1. zinc-blende InP (No. 216), substitutional sulfur on the phosphorus site neighboring substitutional beryllium on the indium site, charge 0, C3v symmetry: HSE06 at r2SCAN's lattice mean Be–P distance over 3 neighbors of the defect Be atom in a 64-site cell with one k-point 2.249 Å